Q: What does ωB97M-V//ωB97X-D3(BJ) give for gas-phase fragmentation of the RuH(PF₃)₄⁻ anion to Ru(PF₃)₄⁻ and atomic hydrogen (remark: not checked against measurements)?
A: The dissociation energy at 0 K is 3.33 eV.

Q: What does ωB97M-V//ωB97X-D3(BJ) give for the gas-phase dissociation GaMe(NMe3)⁺ → Ga(NMe3)⁺ + CH3 (remark: not checked against measurements)?
A: The dissociation energy at 0 K is 0.94 eV.

Task: estimate the ωB97M-V//ωB97X-D3(BJ) result for the unimolecular decomposition of isolated Si(SiH₃)⁺ to SiH₃ and Si⁺ (remark: not checked against measurements).
Answer: dissociation energy at 0 K 2.95 eV

Task: estimate the ωB97M-V//ωB97X-D3(BJ) result for the gas-phase dissociation LaEtCl2⁺ → LaEtCl + Cl⁺ (remark: not checked against measurements).
Answer: dissociation energy at 0 K 10.85 eV

Task: estimate the ωB97M-V//ωB97X-D3(BJ) result for the dissociation of SbO(OH)⁻ into Sb(OH) and O⁻ in the gas phase (remark: not checked against measurements).
Answer: dissociation energy at 0 K 4.57 eV

Task: estimate the ωB97M-V//ωB97X-D3(BJ) result for gas-phase fragmentation of the InFCl₂⁻ anion to InFCl⁻ and atomic chlorine (remark: not checked against measurements).
Answer: dissociation energy at 0 K 2.84 eV

Task: estimate the ωB97M-V//ωB97X-D3(BJ) result for the gas-phase dissociation CF3Cl⁻ (much stretched) → CF3⁻ + Cl (remark: not checked against measurements).
Answer: dissociation energy at 0 K 2.29 eV

Task: estimate the ωB97M-V//ωB97X-D3(BJ) result for the gas-phase dissociation SiCpF3⁺ → SiF3 + Cp⁺ (remark: not checked against measurements).
Answer: dissociation energy at 0 K 3.22 eV

Task: estimate the ωB97M-V//ωB97X-D3(BJ) result for the gas-phase dissociation WO2Et2⁻ → WO2Et⁻ (rearranged) + C2H5 (remark: not checked against measurements).
Answer: dissociation energy at 0 K 1.44 eV

Task: estimate the ωB97M-V//ωB97X-D3(BJ) result for formation of the Cl⁺ fragment ion from gaseous RhCl(CO)₂⁺ by neutral loss of Rh(CO)₂ (remark: not checked against measurements).
Answer: dissociation energy at 0 K 7.49 eV

Q: What does ωB97M-V//ωB97X-D3(BJ) give for the gas-phase dissociation BH(NMe2)2⁺ → BH(NMe2) + NMe2⁺ (remark: not checked against measurements; a ground state's spin is unsure; the ion is taken intact, though it has a lower isomer)?
A: The dissociation energy at 0 K is 5.96 eV.

Q: What does ωB97M-V//ωB97X-D3(BJ) give for the gas-phase dissociation Sc(OMe)3⁻ → Sc(OMe)2⁻ + OCH3 (remark: not checked against measurements)?
A: The dissociation energy at 0 K is 4.35 eV.